DFT results

Calculations on the band of the rock of OH2 bonded to La (mixed with the wag of OH2 bonded to La; one mode per cell) at the reacting site after the step La-O-H* + Hf(NMe2)4 → La-O-Hf(NMe2)3* + HNMe2 (earlier: LaCp3 binds at O-H and loses Cp as CpH, then H2O replaces the grafted group's Cp with OH, releasing CpH (twice)) on (101) surface of α-cristobalite SiO2 with 4.9 Q³ silanols/nm² (supercell cross-section 1.6 nm²) with r2SCAN+rVV10 (remark: other bonds also changed, which the equation doesn't show; the product may have lower forms) yield a proportion of the band due to the named motion of 39 %. Calculations on the band of the bend of SiH bonded to Ge and two Si (mixed with the bend of SiH bonded to three Si; 3 modes per cell) beside the reacting site before the step SiH2Cl2(g) → SiHCl2* + H* (at two bonded surface atoms (bare Ge and bare Ge)) on otherwise H-terminated Si(110) (supercell cross-section 1.3 nm²) with r2SCAN+rVV10 yield a proportion of the band due to the named motion of 60 %. Calculations on the band of the bend of CH bonded to two C and Mo (mixed with the bend of CH bonded to two C and two Mo; the 3rd highest in wavenumber of 6 such; 2 modes per cell) at the reacting site after the step aniline → NHPh* + H* (aniline dissociates at a bond to H) on bare Mo(110) (1.1 nm² cell) with r2SCAN+rVV10 (remark: the product may have lower forms) yield a proportion of the band due to the named motion of 49 %. With r2SCAN+rVV10, we obtain for the band of the antisymmetric Hf-O stretch of O bonded to two Hf (mixed with the antisymmetric Hf-O stretch of O bonded to three Hf; one mode per cell) at the reacting site after the step O-H* + O-Hf(OH)3* → (O)2Hf(OH)2* + H2O (earlier: HfCl4 binds at O-H and loses Cl as HCl, then H2O replaces the grafted group's Cl with OH, releasing HCl (three times)) on hydroxylated m-HfO2(-111) with 2.3 terminal and 2.3 bridging OH groups per nm² (supercell cross-section 1.3 nm²) (remark: the product may have lower forms; less sure, as it couples to atoms that were held) a proportion of the band due to the named motion of 54 %. Calculations on the band of the torsion of NH2 bonded to Hf (2 modes per cell) at the reacting site after the step N-H* + N-Hf(NH2)3* → (N)2Hf(NH2)2* + NH3 (earlier: HfCl4 binds at N-H and loses Cl as HCl, then NH3 replaces the grafted group's Cl with NH2, releasing HCl (three times)) on β-Si3N4(0001) covered with NH2 (6.0 nm⁻²) and NH (6.0 nm⁻²) (supercell cross-section 1.5 nm²) with r2SCAN+rVV10 (remark: the product may have lower forms; less sure, as it couples to atoms that were held) yield a proportion of the band due to the named motion of 50 %. Calculations on the band of the bend of SiH bonded to three Ru (mixed with the wag of H bonded to Ru and Si; antisymmetric stretch of H bonded to Ru and Si; the 3rd highest in wavenumber of 3 such; one mode per cell) at the reacting site before the step Cl* + SiH3* → SiH3Cl (earlier: SiH3Cl dissociates at its bond to Cl) on bare Ru(0001) (1.0 nm² cell) with r2SCAN+rVV10 yield a proportion of the band due to the named motion of 52 %.